{"formula": "decomposition of *(CH₃)₂NNH₂ to *N(CH₃)₂ and *NH₂ on CO-modified Mo(110) (CO coverage 10.7 nm⁻²)", "case": "cell cross-section 1.12 nm^2", "xc": "RPBE//rev-vdW-DF2", "remark": "any barrier to entering the layer is left out", "energy of the activated complex relative to the reactant in the gas phase [eV]": 2.62}